{"formula": "W diffusion along the Σ11 [1-10] symmetric tilt boundary with a (113) boundary plane in fcc Ir", "xc": "PBEsol", "remark": "the same calculation in r2SCAN missed its lab check", "E_m of the W–vacancy complex on Ir sites, ∥ [1-10] [eV]": 1.47, "E_m of the W–vacancy complex on Ir sites, ∥ [33-2] [eV]": 2.86}